Calculated properties

ScAlNb2O8 (P2) | LDA | hole conductivity effective mass (directional harmonic mean) 1.869 m₀
Ca2TiSnO6 (Fm-3m) | PBEsol (remark: doubtful) | hole conductivity effective mass (directional harmonic mean) 1.088 m₀
Cs3LaY2S6 (Cm) | PBEsol (remark: doubtful) | hole conductivity effective mass (directional harmonic mean) 0.794 m₀
Mg2BeZnSe4 (I-42m) | LDA | hole conductivity effective mass (directional harmonic mean) 0.409 m₀
HgBe3S2Se2 (Pmm2) | PBEsol (remark: doubtful) | hole conductivity effective mass (directional harmonic mean) 0.628 m₀
Ca3Ta2O8 (R-3m) | r2SCAN+rVV10 (remark: doubtful) | hole conductivity effective mass (directional harmonic mean) 2.537 m₀
Fr2LiTl3Cl6 (Amm2) | r2SCAN | hole conductivity effective mass (directional harmonic mean) 0.862 m₀
ScPO4 (P21/c) | PBEsol | hole conductivity effective mass (directional harmonic mean) 1.137 m₀ | Hill shear modulus 129.4 GPa | E_Hill 323.5 GPa | Poisson's ratio (Hill) 0.249 | polycrystalline longitudinal sound velocity 9.616 km s⁻¹
LuCuO2 (P63/mmc) | optB88-vdW (remark: doubtful) | hole conductivity effective mass (directional harmonic mean) 1.418 m₀
RbCdPBr3Cl3 (P1) | PBEsol (remark: doubtful) | hole conductivity effective mass (directional harmonic mean) 4.511 m₀
Sr2Ca4Te3Se3 (C2/m) | WC | hole conductivity effective mass (directional harmonic mean) 0.364 m₀
SrCaNH (R3m) | r2SCAN-L (remark: doubtful) | hole conductivity effective mass (directional harmonic mean) 3.538 m₀
RbScPH (P63mc) | PBEsol | hole conductivity effective mass (directional harmonic mean) 1.922 m₀ | Hill shear modulus 12.42 GPa | E_Hill 32.91 GPa | C11 50.28 GPa | C12 30.42 GPa
Bi2S2Te (C2/m) | HSE06+D3(BJ) (remark: doubtful) | hole conductivity effective mass (directional harmonic mean) 0.583 m₀
Bi4O4TeS (Cmmm) | LAK | hole conductivity effective mass (directional harmonic mean) 0.529 m₀
MgZn4Te5 (I-4m2) | PBEsol | hole conductivity effective mass (directional harmonic mean) 0.226 m₀ | Hill shear modulus 20.27 GPa | E_Hill 53.15 GPa | C11 80.48 GPa | C12 22.30 GPa
Al4AsSb3 (Amm2) | TASK | hole conductivity effective mass (directional harmonic mean) 0.246 m₀
Al6AsSb5 (P3m1) | PBEsol+SOC (remark: doubtful: the gap is so narrow that the bands may be inverted) | hole conductivity effective mass (directional harmonic mean) 0.152 m₀
KNa2As (Fm-3m) | TASK | hole conductivity effective mass (directional harmonic mean) 0.551 m₀
ScAgSe2 (P2/m) | r2SCAN | hole conductivity effective mass (directional harmonic mean) 0.316 m₀
BaPtWO6 (P312) | r2SCAN | hole conductivity effective mass (directional harmonic mean) 1.406 m₀
Zn3SnTe4 (I-42m) | MGGAC | hole conductivity effective mass (directional harmonic mean) 0.515 m₀
RbCuS (Cmcm) | r2SCAN+D4 (remark: doubtful) | hole conductivity effective mass (directional harmonic mean) 1.414 m₀
RbAgSc2S4 (P-6m2) | HLE17 (remark: doubtful) | hole conductivity effective mass (directional harmonic mean) 0.723 m₀
BaSrSbI (R3m) | optB88-vdW | hole conductivity effective mass (directional harmonic mean) 0.513 m₀ | Hill shear modulus 14.21 GPa | E_Hill 35.63 GPa | C11 46.01 GPa | C12 14.53 GPa
RbNa2YCl6 (R3) | TASK (remark: doubtful) | hole conductivity effective mass (directional harmonic mean) 4.456 m₀
ZnHfO3 (R-3) | r2SCAN+D3(BJ) (remark: doubtful) | hole conductivity effective mass (directional harmonic mean) 1.583 m₀
NaSnAs (P63mc) | r2SCAN+rVV10 | hole conductivity effective mass (directional harmonic mean) 0.334 m₀
Ac4N2S3 (C2/m) | AM05 | hole conductivity effective mass (directional harmonic mean) 1.237 m₀
RbZn2BO3Br2 (R32) | PBEsol | hole conductivity effective mass (directional harmonic mean) 2.147 m₀ | Hill shear modulus 13.09 GPa | E_Hill 34.76 GPa | C11 86.60 GPa | C12 36.10 GPa
GaBP2 (R3m) | LDA (remark: doubtful: the gap is so narrow that the bands may be inverted) | hole conductivity effective mass (directional harmonic mean) 0.261 m₀
Ga2AlAsS3 (Cm) | MS2 | hole conductivity effective mass (directional harmonic mean) 0.548 m₀